Simulation summary

crystal	symmetry	case	functional	result
AlB3N4	P-43m, #215	16 GPa	TM	volume 7 Å³/atom
K3InBr4	I4/mmm	+3.6% biaxial strain in the (001) plane, other dimensions held	PET-OMat-S (machine-learned potential)	energy relative to the unstrained cell 9.406 meV/atom; mean in-plane stress, positive in tension 1.014 GPa
NaIBr2	P6_3/mmc, #194	-	PBEsol	electron effective mass 0.40 m_e
W2P3	P63/mmc	-	vdW-DF-cx	calculated band gap 0.0 eV
Cs2SnI3Br	I4mm, #107	-	LDA	electron effective mass 0.12 m_e
Cu2As	P4/nmm, #129	-	r2SCAN+rVV10	formation energy 0.0 eV/atom
tellurium disulfide (TeS2)	C2, #5	sheared by +2.25% between the [001] and [010] axes	HSE06+D3	lowest optical phonon at the zone centre (negative if imaginary) 108.4 cm⁻¹
W3RuCN	C2, #5	-	SOGGA	volume 12 Å³/atom